Formula & System & Functional & C-H distance in the transition state (breaking bond) [Å] & Magnitude of the transition state's imaginary frequency (rigid slab) [cm-1] & Net Bader charge on the adsorbate in the transition state [e] & Zero-point correction to the forward barrier [eV] \\
\hline
reaction Ir(cod)(Cp)* → Ir(cyclo[CCH2CH2CHCHCH2CH2CH])(Cp)* + H* on Ir(211) precovered with 7.7 CO per nm² & 1.82 nm² cell, cod: 1,5-cyclooctadiene & rev-vdW-DF2 & 1.61 & 729 & 0.48 & -0.16 \\
the reaction Rh(acac)3* → Rh(CH3C(O)CHC(CH2)O)(acac)2* + H* on Rh(211) precovered with 4.5 Si per nm² & 1.78 nm² cell, acac: acetylacetonate & rev-vdW-DF2 & 1.52 & 937 & -1.46 & -0.16 \\